DFT results

crystal; system; method; remark; energy change on ligand uptake [eV]
F-terminated m-HfO2(-111) (18.3 F nm⁻²); "reaction Hf* + F* + Hdmae(g) → Hf(dmae)* + HF(g) (dmae = 2-dimethylaminoethoxide) at a top Hf atom (originally bonded to 6 F; already out on the surface, 6.3 Å from its lattice site), rebuilt surface, 1.31 nm² simulation cell"; ωB97M-V//r2SCAN+rVV10; "not checked against measurements; the surface has many rebuilt forms, and lower ones may exist; the surface is metastable, as it has a lower form"; -0.88
amorphous-state ZrF4; reaction Zr* + F* + Si(CH3)3(OCH3)(g) → Zr(OCH3)* + SiF(CH3)3(g) at a top Zr atom (originally bonded to 6 F), 1.39 nm² surface cell; rev-vdW-DF2//r2SCAN+rVV10; "not checked against measurements; one site of one small amorphous model"; -0.49